Ag_Cu substitutional defect at the Σ5(210)[001] STGB in fcc Cu, one Ag atom per 0.14 nm² of boundary, pulled along its normal at 0 K with the lateral lattice held, 30-site bicrystal 3.6 Å across at its narrowest with boundaries 12 Å apart / DFT-r2SCAN / average transverse stress at the maximum normal stress, tensile positive 10.3 GPa / tangential stress on the boundary plane at the peak normal stress 0.0 GPa